Calculated properties

Sn<sub>2</sub>NbS<sub>5</sub>Se [P3m1, No. 156], -2.25% uniaxial strain along [11-20] by TM -> D(E) averaged from about 0.2 eV below to about 0.2 eV above E<sub>F</sub> 0.261 states/eV per atom
Ni<sub>4</sub>Pt [I4/mmm, No. 139] by vdW-DF-C09 -> D(E) averaged from about 0.2 eV below to about 0.2 eV above E<sub>F</sub> 1.660 states/eV per atom, spin polarization around the Fermi energy -72.18 %, largest single-site spin moment (m<sub>max</sub>) 0.657 μB
Sn<sub>5</sub>NiU [P4/mmm, No. 123] by HSE -> D(E) averaged from about 0.2 eV below to about 0.2 eV above E<sub>F</sub> 0.451 states/eV per atom, spin polarization around the Fermi energy 10.23 %, largest single-site spin moment (m<sub>max</sub>) 2.521 μB
AlAgCu<sub>4</sub> [C2/m, No. 12] by HSE -> D(E) averaged from about 0.2 eV below to about 0.2 eV above E<sub>F</sub> 0.238 states/eV per atom
Sc<sub>3</sub>O [P6<sub>3</sub>22, No. 182], +1.5% biaxial strain in the (0001) plane by WC -> D(E) averaged from about 0.2 eV below to about 0.2 eV above E<sub>F</sub> 1.425 states/eV per atom
Pd5SnPb [P4/mmm], +1% uniaxial strain along [001] by MS1 -> D(E) averaged from about 0.2 eV below to about 0.2 eV above E<sub>F</sub> 0.248 states/eV per atom
WC-type NbN, +1.5% shear strain between [1-100] and [0001] by rMS-RPBEl -> D(E) averaged from about 0.2 eV below to about 0.2 eV above E<sub>F</sub> 0.106 states/eV per atom, elastic strain energy 1.783 meV per atom, tangential stress 3.368 GPa
Ga<sub>2</sub>Ba<sub>3</sub>Ge<sub>2</sub> [Immm, No. 71], +2.4% biaxial strain in the (001) plane by AM05 -> D(E) averaged from about 0.2 eV below to about 0.2 eV above E<sub>F</sub> 0.374 states/eV per atom
CdGa3 [Cmmm] by GGA-PBEsol -> D(E) averaged from about 0.2 eV below to about 0.2 eV above E<sub>F</sub> 0.338 states/eV per atom, mean carrier speed at the Fermi energy 12.24 10⁵ m/s
Ni<sub>2</sub>PdCoFe<sub>4</sub> [I4/mmm, No. 139] by r²SCAN -> D(E) averaged from about 0.2 eV below to about 0.2 eV above E<sub>F</sub> 0.737 states/eV per atom, spin polarization around the Fermi energy -63.58 %, largest single-site spin moment (m<sub>max</sub>) 2.899 μB
Nb<sub>4</sub>B<sub>2</sub>SnSe [P-6m2, No. 187] by LAK -> D(E) averaged from about 0.2 eV below to about 0.2 eV above E<sub>F</sub> 0.348 states/eV per atom
Sn<sub>2</sub>TaS<sub>6</sub> [R-3, No. 148], +1.5% shear strain between [11-20] and [0001] by r2SCAN+rVV10 -> D(E) averaged from about 0.2 eV below to about 0.2 eV above E<sub>F</sub> 0.222 states/eV per atom, elastic strain energy 0.143 meV per atom, tangential stress 0.131 GPa